First-principles data

amorphous InGaZnO4 (cooled at 3 K/ps), defect-free / HSE06 ΔSCF on r2SCAN geometries (remark: such values missed their lab check; a learned potential made the glass) / change in the mean binding-energy difference O 1s less In 3d (relative to crystalline In2O3, highest of 7 quenched samples) 0.18 eV / run-to-run scatter (1σ, 7 melt-quench runs) of the change in average ΔE_B(O 1s − In 3d) 0.07 eV / change in the mean binding-energy difference O 1s less Zn 2p (relative to crystalline ZnO, mean over 7 quenched samples) -0.29 eV / change in the mean binding-energy difference O 1s less Zn 2p (relative to crystalline ZnO, lowest of 7 quenched samples) -0.41 eV / change in the mean binding-energy difference O 1s less Zn 2p (relative to crystalline ZnO, highest of 7 quenched samples) -0.11 eV / run-to-run scatter (1σ, 7 melt-quench runs) of the change in average ΔE_B(O 1s − Zn 2p) 0.11 eV